Li4Ga3Si3O12Cl (P-43n) by r2SCAN => electrons per atom (filled shells, O 2p) 5.1, band centre from the valence band top (filled shells, O 2p) -2.03 eV, electrons per atom (filled shells, Cl 3p) 5.7, band centre from the valence band top (filled shells, Cl 3p) -0.11 eV
orthorhombic RbKCdH4 (Cmcm, no. 63) by r2SCAN => electrons per atom (filled shells, Rb 4p) 6.0, band centre from the valence band top (filled shells, Rb 4p) -10.42 eV, electrons per atom (filled shells, K 3p) 6.0, band centre from the valence band top (filled shells, K 3p) -13.14 eV, electrons per atom (filled shells, Cd 4d) 10, band centre from the valence band top (filled shells, Cd 4d) -6.97 eV
tetragonal Mg4ZnIn3 (P4/mmm, no. 123) by r2SCAN => electrons per atom (filled shells, Zn 3d) 10, band centre from the Fermi level (filled shells, Zn 3d) -7.61 eV, electrons per atom (filled shells, In 5s) 1.4, band centre from the Fermi level (filled shells, In 5s) -5.45 eV, electrons per atom (filled shells, In 5p) 2.8, band centre from the Fermi level (filled shells, In 5p) -3.06 eV
SrAgZn2Al (Imm2) by r2SCAN => electrons per atom (filled shells, Ag 4d) 9.8, band centre from the Fermi level (filled shells, Ag 4d) -5.32 eV, electrons per atom (filled shells, Zn 3d) 10, band centre from the Fermi level (filled shells, Zn 3d) -7.41 eV, electrons per atom (filled shells, Al 3p) 3.1, band centre from the Fermi level (filled shells, Al 3p) -2.41 eV
monoclinic Bi2ZnPtO6 (P21/c, no. 14) by r2SCAN => electrons per atom (filled shells, Pt 5d) 7.7, band centre from the valence band top (filled shells, Pt 5d) -3.86 eV, electrons per atom (filled shells, O 2p) 5.0, band centre from the valence band top (filled shells, O 2p) -3.56 eV
triclinic C2H6OSe (P-1, no. 2) by r2SCAN+rVV10 => electrons per atom (filled shells, Se 4p) 2.7, band centre from the valence band top (filled shells, Se 4p) -3.99 eV
Ba2ScAs2 (Ibam) by r2SCAN+rVV10 => electrons per atom (filled shells, Ba 5p) 6.0, band centre from the Fermi level (filled shells, Ba 5p) -14.65 eV, electrons per atom (filled shells, Sc 3d) 2.0, electrons per atom (filled shells, As 4s) 1.7, band centre from the Fermi level (filled shells, As 4s) -10.85 eV, electrons per atom (filled shells, As 4p) 4.6
tetragonal MnAu4Sn (P4/mmm, no. 123) by r2SCAN => electrons per atom (filled shells, Mn 3d) 5.4, band centre from the Fermi level (filled shells, Mn 3d) -3.50 eV, electrons per atom (filled shells, Au 5d) 9.7, band centre from the Fermi level (filled shells, Au 5d) -4.73 eV, electrons per atom (filled shells, Sn 5s) 1.7, band centre from the Fermi level (filled shells, Sn 5s) -6.97 eV